First-principles data

1. Hg3HfO2F6 in R-3m: r²SCAN+rVV10 first-neighbor distance r(Hf–F) 2.00 Å, first-neighbor distance r(Hg–O) 2.10 Å
2. LaAuSnTe₃ in P2₁/m: r²SCAN+rVV10 shear modulus 18.7 GPa, modulus of elasticity 48.5 GPa, Poisson's ratio 0.30, ρ 7.44 g cm⁻³, modulus of hydrostatic compression 37.3 GPa, elastic anisotropy (universal index) 1.8